Simulation summary

When LaSn<sub>2</sub>Bi<sub>2</sub> (Cmcm) is calculated with r2SCAN+rVV10, the reflectance at 450 nm is 68 %, the reflectance at 550 nm is 69 %, the reflectance at 633 nm is 73 % and the reflectance at 650 nm is 73 %.

When K3RhCl6 (P21/c) is calculated with r2SCAN+rVV10, the atomic volume is 25.6 Å3/atom.

When K<sub>2</sub>Cd(SeO<sub>3</sub>)<sub>2</sub> (R-3m) is calculated with r²SCAN, the m<sub>n</sub>* parallel to the (001) plane is 0.62 m₀ and the electron m* (∥ c) is 1.4 m₀.

We ran r2SCAN+rVV10 on RbTl<sub>2</sub>Sn<sub>2</sub>Cl<sub>7</sub> (Imm2) and found that its conduction-band effective mass is 1.50 m₀.